DFT results

K2Pt [Fm-3m] by DFT-HSE06 → computed least direct gap 2.37 eV
mercury(II) fluoride [Pnma, orthorhombic] by DFT-r2SCAN → energy of formation -1.53 eV/atom; vs measured: HgF2 (cubic, Fm-3m): formation enthalpy = -421 kJ/mol